DFT results

compound  case  functional  remark  result
SiOCH, modeled as methylated amorphous SiO2 with 2.8 Si-CH3 and 1.4 OH per nm²  NH3 adsorbed on a full inhibitor layer of (dimethylamino)trimethylsilane (bound by SiMe3(NMe2) + H* → SiC3H9* + C2H7N; 0.7 per nm²), A = 1.45 nm², P = 10 Pa  transition-state theory on optB88-vdW//r²SCAN+rVV10  r2SCAN+rVV10 missed its lab check on layers' densities and losses; one patch of a glass that a learned potential made; the slab may have a lower form  log10 of the equilibrium fractional coverage by the intact molecule at 250 °C, ignoring reactions -6.2
amorphous Si3N4 surface with 4.3 F atoms and 4.3 NH groups per nm²  butanethiol adsorbed, A = 1.16 nm², P = 10 Pa  transition-state theory on rev-vdW-DF2//r²SCAN+rVV10  not checked against measurements; one patch of a glass that a learned potential made; the slab has a lower form  log10 of the equilibrium fractional coverage by the intact molecule at 250 °C, ignoring reactions -7.2
bare TiN(100)  Si2Cl6 adsorbed, 1.16 nm² cell, gas at 10 Pa  transition-state theory on optB88-vdW//r²SCAN+rVV10  not checked against measurements; the adsorbed molecule has a nearly broken bond  log10 of the equilibrium fractional coverage by the intact molecule at 250 °C, ignoring reactions 0.0
clean W(110)  2,2,6,6-tetramethyl-3,5-heptanedione (enol) adsorbed, A = 1.48 nm², P = 10 Pa  transition-state theory on rev-vdW-DF2//r²SCAN+rVV10  this method missed its lab check on desorption  log10 of the equilibrium fractional coverage by the intact molecule at 250 °C, ignoring reactions 0.0
clean Mo(110)  tetrakis(dimethylamido)molybdenum adsorbed on a full inhibitor layer of aniline (bound by aniline → C6H6N* + ½ H2; 2.6 per nm²), less one molecule per cell,, A = 1.54 nm², P = 10 Pa  transition-state theory on optB88-vdW//r²SCAN+rVV10  not checked against measurements; its electronic state is in doubt; with estimated vibrations  log10 of the equilibrium fractional coverage by the intact molecule at 250 °C, ignoring reactions -5.0
non-crystalline TiO2 with 4.1 surface OH groups per square nanometer  H2O adsorbed on a full inhibitor layer of ethanol (bound by EtOH + OH* → C2H5O* + H2O; 4.1 per nm²), A = 1.46 nm², P = 10 Pa  transition-state theory on rev-vdW-DF2//r²SCAN+rVV10  r2SCAN+rVV10 missed its lab check on layers' densities and losses; one patch of a glass that a learned potential made  log10 of the equilibrium fractional coverage by the intact molecule at 250 °C, ignoring reactions -6.1
non-crystalline Al2O3 with 7.2 surface OH groups per square nanometer  trimethylaluminium adsorbed on a full inhibitor layer of acetic acid (bound by AcOH + OH* → C2H3O2* + H2O; 5.4 per nm²), less one molecule per cell,, A = 1.11 nm², P = 10 Pa  transition-state theory on HSE06-D3(BJ)//r²SCAN+rVV10  not checked against measurements; one patch of a glass that a learned potential made; the reference layer relaxed to a lower form; the slab has a lower form; with estimated vibrations  log10 of the equilibrium fractional coverage by the intact molecule at 250 °C, ignoring reactions -1.0
clean Ru(0001)  (cyclopentadienyl)tris(dimethylamido)hafnium adsorbed on a full inhibitor layer of hexafluoroacetylacetone (enol) (bound by Hhfac → C5HO2F6* + ½ H2; 2.5 per nm²), A = 1.57 nm², P = 10 Pa  transition-state theory on r²SCAN+rVV10  not checked against measurements; with estimated vibrations  log10 of the equilibrium fractional coverage by the intact molecule at 250 °C, ignoring reactions -8.1
Cu2O(100) with 5.6 bridging OH per nm² (a model of copper's native oxide)  MoCl5 adsorbed on a full inhibitor layer of butanethiol (bound by BuSH + OH* → C4H9S* + H2O; 5.6 per nm²), 1.43 nm² cell, gas at 10 Pa  transition-state theory on rev-vdW-DF2//r²SCAN+rVV10  not checked against measurements; the adsorbed precursor is ionized, so this holds only at about one per cell; with estimated vibrations  log10 of the equilibrium fractional coverage by the intact molecule at 400 °C, ignoring reactions -7.9
non-crystalline HfO2 with 6.7 surface OH groups per square nanometer  MoCl5 adsorbed on a full inhibitor layer of ethanol (bound by EtOH + OH* → C2H5O* + H2O; 5.9 per nm²), less one molecule per cell,, A = 1.19 nm², P = 10 Pa  transition-state theory on r²SCAN+rVV10  not checked against measurements; its electronic state is in doubt; one patch of a glass that a learned potential made; the adsorbed precursor has a lower state, perhaps behind a barrier; with estimated vibrations  log10 of the equilibrium fractional coverage by the intact molecule at 400 °C, ignoring reactions -8.3
clean Cu(111)  methoxytrimethylsilane adsorbed, A = 0.88 nm², P = 10 Pa  transition-state theory on optB88-vdW//r²SCAN+rVV10  not checked against measurements  log10 of the equilibrium fractional coverage by the intact molecule at 250 °C, ignoring reactions -7.8
bare Si(100) in the p(2×2) buckled-dimer reconstruction  Ge2H6 adsorbed, A = 1.18 nm², P = 10 Pa  transition-state theory on HSE06-D3(BJ)//r²SCAN+rVV10  not checked against measurements  log10 of the equilibrium fractional coverage by the intact molecule at 250 °C, ignoring reactions -3.8
amorphous WO3 surface bearing 4.1 OH groups per square nanometer, a model of the native oxide on W metal  Hf(NO3)4 adsorbed, A = 1.46 nm², P = 10 Pa  transition-state theory on HSE06-D3(BJ)//r²SCAN+rVV10  not checked against measurements; one patch of a glass that a learned potential made  log10 of the equilibrium fractional coverage by the intact molecule at 250 °C, ignoring reactions -2.7